Simulation summary

WC predicts that monoclinic SbVO$_4$ in P2$_1$/c, No. 14 (remark: not the ground state) has a calculated energy gap of 0.00 eV. HSE predicts that monoclinic gold tin antimonide AuSn$_3$Sb(001) surface in P2$_1$/c, No. 14 (11.9 Å film) has a work function Φ of 4.22 eV. r²SCAN+D3(BJ) gives a 2D sheet of monoclinic ordered HfSe$_{1.2}$Te$_{0.8}$ in Cm, No. 8 (2 layers) an average nearest-neighbour interatomic distance of 2.718 angstrom, a height difference Δz between the highest and lowest atoms of 10.41 angstrom and a mean interlayer distance of 6.593 angstrom. GGA-PBEsol predicts that Si$_{Al}$ (site 1 of 4) in hexagonal Ag-Cu-Al compound Ag$_5$Cu$_2$Al$_7$ in P$\bar{6}$m2, No. 187 (14.3% Si) (remark: doubtful: the cells may differ in a second way, such as a distortion that only some of them made, so their differences needn't come from the stated change) has a D(E) averaged from about 0.4 eV below to about 0.4 eV above E$_F$ of 0.254 states/eV per atom. r²SCAN predicts that V$_{Pt}^{0}$ in tetragonal lanthanum iridium platinum phosphide La$_2$Ir$_2$Pt$_2$P$_3$ in I$\bar{4}$m2, No. 119 (36-atom cell) has a D(E) averaged from about 0.4 eV below to about 0.4 eV above E$_F$ of 0.355 states/eV per atom. r²SCAN+D3(BJ)-ATM gives tetragonal Y-Ag-Zn compound Y$_4$AgZn(110) surface in P4/mmm, No. 123 (10.0 Å film) a work function Φ of 3.05 eV. GGA-PBEsol gives Ca substituting for Sr (3-fold site) in Sr5Pt2Sn in I4/mcm (5% Ca) a D(E) averaged from about 0.4 eV below to about 0.4 eV above E$_F$ of 0.548 states/eV per atom. BLYP predicts that W$_{Hf}$ in tetragonal ordered Mg$_{0.5}$Zn$_{0.5}$Hf$_{0.5}$Zr$_{0.5}$ in P4mm, No. 99 (1 in 8) has a D(E) averaged from about 0.4 eV below to about 0.4 eV above E$_F$ of 0.761 states/eV per atom. MACE-MPA-0 (machine-learned potential) predicts that Hf2Zr2Ni3As8 in P-4m2 has a formation energy per atom of -0.72 eV atom⁻¹. DFT-LDA gives In$_{Si}$ in tetragonal magnesium nickel silicide MgNi$_2$Si$_2$ in I4/mmm, No. 139 (1 in 10) a D(E) averaged from about 0.4 eV below to about 0.4 eV above E$_F$ of 0.484 states/eV per atom. HSE predicts that orthorhombic Rh-Ga compound Rh$_3$Ga in Pmmn, No. 59 has a D(E) averaged from about 0.2 eV below to about 0.2 eV above E$_F$ of 0.497 states/eV per atom. HSE predicts that monoclinic cobalt aluminum silicide Co$_2$AlSi in P2$_1$, No. 4 has a D(E) averaged from about 0.4 eV below to about 0.4 eV above E$_F$ of 0.194 states/eV per atom, a DOS spin polarization near E$_F$ of -30.07 % and a highest spin moment of any atom of 0.821 μB.